Ca4Hf5N8 (P-3m1) was studied in r2SCAN+rVV10, where its formation energy equals -1.8 eV per atom.
Within r2SCAN+rVV10, HPt2 (Cm, no. 8) (non-spin-polarized) is found to have a formation energy of 0.1 eV per atom.
Within r2SCAN+rVV10, In2Mg2Pd (I4/mmm, no. 139) is found to have a formation energy of -0.3 eV per atom.
Cu3TaTe4 (P-43m, no. 215) was studied in r2SCAN+rVV10, where its formation energy equals -0.3 eV per atom.
Within HSE06, Al10SiO17 (P63mc) is found to have a formation energy of -3.1 eV per atom.
Cs3NaTe2 (Cmcm, no. 63) was studied in PBEsol, where its formation energy equals -1.0 eV per atom.
Within r2SCAN+U, Li2MnO6W (R3, no. 146) is found to have a formation energy of -2.2 eV per atom.
As2Be3Se2Si (P-4m2, no. 115) was studied in r2SCAN, where its formation energy equals -0.6 eV per atom.
Within rev-vdW-DF2, Cl9Cu4Li13 (Cmmm, no. 65) is found to have a formation energy of -1.4 eV per atom.
Within r2SCAN, GeHf2N6W (R3, no. 146) is found to have a formation energy of -0.9 eV per atom.
Within r2SCAN+rVV10, S4SeTl2Zn3 (R3m, no. 160) is found to have a formation energy of -0.7 eV per atom.
Within r2SCAN, CdHSbSr (P4/nmm, no. 129) is found to have a formation energy of -0.7 eV per atom.
AuLu (Cmcm, no. 63) was studied in r2SCAN, where its formation energy equals -0.9 eV per atom.
SrEuTi2O5 (P4/mmm) was studied in r2SCAN, where its formation energy equals -3.2 eV per atom.
Within r2SCAN, HgNa3 (Fm-3m, no. 225) is found to have a formation energy of -0.1 eV per atom. Experiment gives HgNa3 (phase not stated) a formation enthalpy of -0.122 eV/atom.
Within r2SCAN+U, Co2O4RbSr (I-4, no. 82) is found to have a formation energy of -1.7 eV per atom.
Within r2SCAN+rVV10, BaCuSi2P3 (P21/m) is found to have a formation energy of -0.6 eV per atom.
Within r2SCAN, Ti4Au2C2N (P-3m1) is found to have a formation energy of -1.0 eV per atom.
LuNiGa2 (Cmcm) was studied in r2SCAN, where its formation energy equals -0.7 eV per atom.
Ba2O5PdTi (P4/mmm, no. 123) was studied in r2SCAN+rVV10, where its formation energy equals -2.8 eV per atom.
HfRu2Ta (Fm-3m, no. 225) was studied in r2SCAN, where its formation energy equals -0.6 eV per atom.
Ba2PtTe (Fm-3m, no. 225) was studied in r2SCAN, where its formation energy equals -1.3 eV per atom.
AuBi2GeSe5 (P2/m, no. 10) was studied in r2SCAN+rVV10, where its formation energy equals -0.3 eV per atom.
KMnP (P4/nmm, no. 129) was studied in r2SCAN+rVV10, where its formation energy equals -0.7 eV per atom.
KNb4O6 (P4/mmm, no. 123) was studied in r2SCAN, where its formation energy equals -2.5 eV per atom.
MoZn3 (Pm-3m) was studied in r2SCAN, where its formation energy equals -0.1 eV per atom.
AlBeCoLi (P4mm, no. 99) was studied in r2SCAN, where its formation energy equals -0.2 eV per atom.
Within r2SCAN, CaTi2N3 (P-3m1) is found to have a formation energy of -1.7 eV per atom.
AlPd2 (Pnma, no. 62) was studied in rev-vdW-DF2, where its formation energy equals -0.8 eV per atom.
Bi3Cl2O4Tl (Amm2, no. 38) was studied in r2SCAN, where its formation energy equals -1.3 eV per atom.
Be2SiSe4 (I-4) was studied in r2SCAN, where its formation energy equals -0.7 eV per atom.
B5Li3Mg (P-3m1, no. 164) was studied in r2SCAN, where its formation energy equals -0.2 eV per atom.